Calculated properties

InGaZnO<sub>4</sub> in a low-density amorphous state at 5.24 g/cm³, O atom (bonded to 1 In and 2 Ga; 3.26 Å from the defect) at an O vacancy (charge +2; the missing O was bonded to 1 Ga and 2 Zn; nearest metals Zn at 2.1 Å, Zn at 3.1 Å, Zn at 3.3 Å, Zn at 3.4 Å and In at 3.4 Å) by HSE06 on r2SCAN geometries (remark: such values missed their lab check; a learned potential made the glass; includes a lasting rearrangement of the glass) → ¹⁷O quadrupole coupling constant (C_Q) 6.72 MHz